Computed values

## Ti3Hf3Al2C4 (P-3m1)
PBEsol results
density: 7.835 g/cm³
mean distance to the nearest neighbour: 2.290 Å
lattice constant a: 3.170 Å
lattice constant c: 19.02 Å
mean distance from the Hf site to its first shell of neighbours: 2.253 Å

## Sn2LaTaO6 (Pmm2)
PBEsol results
density: 6.536 g/cm³
mean distance to the nearest neighbour: 2.043 Å
lattice constant a: 3.888 Å
lattice constant b: 7.944 Å
lattice constant c: 5.374 Å
mean distance from the Sn site to its 6 nearest neighbours: 2.504 Å

## AlBSb2 (C2/m)
rev-vdW-DF2 results
density: 5.288 g/cm³
mean distance to the nearest neighbour: 2.205 Å
lattice constant a: 11.37 Å
lattice constant b: 3.617 Å
lattice constant c: 9.479 Å
β of the conventional cell: 115.0 °

## antiperovskite Sc3InN (Pm-3m), +0.5% biaxial strain in the (001) plane
PBE results
density: 4.864 g/cm³
mean distance to the nearest neighbour: 2.424 Å
shortest distance from Sc to its first shell of neighbours: 2.230 Å
longest distance from Sc to its first shell of neighbours: 2.246 Å
strain normal to the (001) plane: -0.248 %

## Sn3Si2C (I-4m2)
LDA results
density: 5.237 g/cm³
mean distance to the nearest neighbour: 2.407 Å
lattice constant a: 3.978 Å
lattice constant c: 17.01 Å
mean distance from the Sn site to its 4 nearest neighbours: 2.448 Å

## InCu (Pm-3m)
PBEsol results
density: 8.832 g/cm³
mean distance to the nearest neighbour: 2.793 Å
lattice constant a: 3.225 Å
mean distance from the Cu site to its 8 nearest neighbours: 2.793 Å

## Zr3Ti3In2C2 (Pmmm)
PBE results
density: 6.451 g/cm³
mean distance to the nearest neighbour: 2.367 Å
lattice constant a: 4.264 Å
lattice constant b: 4.574 Å
lattice constant c: 8.856 Å

## CdMnSb2 (P4/nmm)
PBEsol results
density: 7.587 g/cm³
mean distance to the nearest neighbour: 2.857 Å
lattice constant a: 4.224 Å
mean distance from the Cd site to its 12 nearest neighbours: 3.214 Å

## InAlAsSb (R3m)
PBE results
density: 4.736 g/cm³
mean distance to the nearest neighbour: 2.644 Å
lattice constant a: 4.361 Å
lattice constant c: 21.61 Å
mean distance from the As site to its 4 nearest neighbours: 2.627 Å

## InSc2BN4 (Cm)
PBE results
density: 3.918 g/cm³
mean distance to the nearest neighbour: 1.790 Å
lattice constant a: 11.67 Å
lattice constant b: 3.602 Å
lattice constant c: 6.326 Å
β of the conventional cell: 120.0 °

## CuGaF4 (Cmmm)
PBEsol results
density: 4.634 g/cm³
lattice constant b: 7.310 Å
lattice constant c: 3.048 Å

## InGaPSb (Pmm2)
PBEsol results
density: 5.217 g/cm³
mean distance to the nearest neighbour: 2.519 Å
lattice constant a: 4.185 Å
lattice constant b: 4.250 Å
lattice constant c: 6.035 Å
mean distance from the Sb site to its 4 nearest neighbours: 2.689 Å